DFT results

An O atom (neighbours Ga at 1.85 Å (which has 4 O), Zn at 1.87 Å (3 O), Zn at 1.95 Å (4 O); 3.82 Å from the defect) at an O vacancy holding one H (charge +1; as H on metal; the missing O was bonded to 2 In and 1 Zn; nearest metals In at 2.0 Å, In at 2.2 Å, Zn at 2.6 Å, Ga at 3.4 Å and Ga at 3.6 Å) in amorphous InGaZnO4 was studied in r²SCAN (remark: such values missed their lab check; a learned potential made the glass; includes a lasting rearrangement of the glass), where its C_Q(¹⁷O) equals 4.33 MHz and its electric-field-gradient (EFG) asymmetry η equals 0.18.